## bare (0001) face of ruthenium, reaction Ru(C6H6)(chd) → C12H13Ru* + H* (by C-H scission; Ru(C6H6)(chd) = (benzene)(1,3-cyclohexadiene)ruthenium) at a full inhibitor layer of (dimethylamino)trimethylsilane (bound by SiMe3(NMe2) → SiC5H14N* + ½ H2; 1.9 per nm²), less one molecule per cell,, 10 Pa gas pressure, 1.57 nm² cell
transition-state theory on r2SCAN+rVV10 results
remark: not checked against measurements; a higher saddle may lie on the way; assumes that the H is carried off; with estimated vibrations
log10 of the site-normalized net reaction rate in s⁻¹ at 150 °C, with competing channels neglected: 4.2
log10 of the site-normalized net reaction rate in s⁻¹ at 250 °C, with competing channels neglected: 4.2
log10 of the site-normalized net reaction rate in s⁻¹ at 350 °C, with competing channels neglected: 4.1

## monoclinic (P21/c) Hf0.5Zr0.5O2 with Ba on 9.38% of the cation sites and compensating vacancies on 4.69% of the O sites, stress-free, one quasi-random Zr15Hf14Ba3O61 cell
DFT (PBEsol) results
remark: not checked against measurements; a more distorted form of the stress-free polar phase is lower
relative energy with respect to the ferroelectric Pca2_1 phase: -32.0 meV per formula unit

## rutile (TiO2), Ta_i center
HSE06 hybrid DFT results
remark: a lower state may be missing; a less sure level; an unsure finite-size correction; the guest may have taken a host atom's site; this method missed its lab check on levels
ZPL (h⁺ capture at q = +4): 3.12 eV
relaxation energy for hole capture in charge state +4: 0.86 eV
mean phonon energy ħω for hole capture at q = +4: 80 meV
lower limit on the Huang–Rhys factor for hole capture by a center of charge +4: 10.8
classical hole capture barrier from the configuration coordinate diagram (initial charge +4): 1.48 eV
emission maximum assuming radiative hole capture by a center of charge +4: 2.26 eV

## the reaction cyclo[C(CH)CCHCHCH]* → cyclo[C(CH)CCCHCH]* + H* on Si-terminated PtSi(011) (axes b < a < c)
rev-vdW-DF2 results
remark: not checked against measurements
ΔrE for separately adsorbed species: 0.51 eV

## interstitial H in amorphous Ga-Zn oxide (Ga:Zn = 1:1), 162-atom sample no. 6, Fermi level at the conduction band minimum, against ½H2
HSE06 (relaxed in HSE06) results
remark: a learned potential made the glass; not checked against measurements
formation energy at the most stable site in charge state +1: -0.41 eV
lowest formation energy over sites at charge -1, considering only hydride configurations at -1: 0.41 eV

## a-In-Zn-O (cation ratio In:Zn = 1:5), Zn atom (bonded to 4 O; 2.94 Å from the defect) at interstitial H (charge -1; as H on metal; nearest metals Zn at 1.6 Å, Zn at 1.9 Å, Zn at 2.4 Å, Zn at 2.4 Å and Zn at 2.9 Å)
LAK on r2SCAN geometries results
remark: such values missed their lab check; a learned potential made the glass; usually not the lowest form at this charge; the sign means little, as η is near 1
⁶⁷Zn quadrupole coupling constant (C_Q): 36.2 MHz

## La1 Mg1 Rh1 (Pnma), relaxed using the r2SCAN functional, b the shortest axis and c the longest
r2SCAN with spin–orbit coupling results
G/A (ballistic) across (001): 0.181 ×10¹⁵ S/m²
G/A (ballistic) across (100): 0.247 ×10¹⁵ S/m²
G/A (ballistic) across (010): 0.332 ×10¹⁵ S/m²
G/A (ballistic) across (110): 0.315 ×10¹⁵ S/m²
G/A (ballistic) across (101): 0.243 ×10¹⁵ S/m²
G/A (ballistic) across (011): 0.329 ×10¹⁵ S/m²

## Al(iPr)3 adsorbed on hydroxylated α-Al2O3(0001), with 15.3 bridging OH per nm², undissociated, 0.73 molecules/nm²
rev-vdW-DF2//r2SCAN+rVV10 results
remark: not checked against measurements
adsorption energy (negative if bound): -1.38 eV

## clean (010) face of orthorhombic NiSi (Pnma, shortest axis b), surface Ni atom (bonded to H and 4 Si, and to Si of the adsorbate; 0.2 Å above the adsorbate-free surface's top heavy atom) beside intact adsorbed SiH4, coverage 0.89 × 10¹⁴ cm⁻²
r2SCAN on r2SCAN+rVV10 geometries results
remark: the thin slab distorts; the surface is metastable, as it has a lower form; at best metastable, as a reacted form is lower
Ni Bader charge (ground state): -0.43 e
atoms-in-molecules (AIM) charge on Ni with the core vacancy present and its charge counted: -0.04 e

## hydroxylated wurtzite ZnO(0001) with 5.6 bridging OH per nm², after adsorbing 7.4 HCl per nm², removal of one surface atom as ZnCl2(g), 1.08 nm² surface cell
HSE06//r2SCAN+rVV10 results
remark: not checked against measurements; a rebuilt layer, which a real surface needn't reach; an upper bound; the polar slab has an unscreened field
removal energy at the easiest site found, with any ligands taken from the surface: 1.84 eV

## ZrO2:Ba (3.12 cat%) in the monoclinic P21/c phase with compensating V_O on 1.56% of sites, coherent with the (001) plane of the polar phase at -3% biaxial strain, in its own most stable orientation, one SQS supercell (Zr31BaO63)
r2SCAN+rVV10 results
mean Bader net atomic charge on barium: 1.52 e
mean Bader net atomic charge on zirconium: 2.67 e
mean Bader net atomic charge on oxygen: -1.34 e

## rutile SnO2, Ti_Sn center, energetically preferred configuration in each charge state
r2SCAN meta-GGA results
remark: not checked against measurements
minimum principal component of the elastic dipole tensor for q = 0 (positive = expansive): -9.0 eV
median of the three elastic dipole tensor eigenvalues for the defect with charge 0 (positive when the crystal tends to expand): -6.1 eV
largest principal value of the elastic dipole tensor in charge state 0 (positive for lattice expansion): -5.3 eV